First-principles data

PBEsol+DMFT gives neutral v_O in cubic strontium iron nickel oxide (Sr2FeNiO6) in Fm-3m, #225 (40-atom cell) a maximum long-time d-shell magnetic moment in the paramagnetic phase of 3.285 μB and a max. instantaneous d moment of 3.509 μB.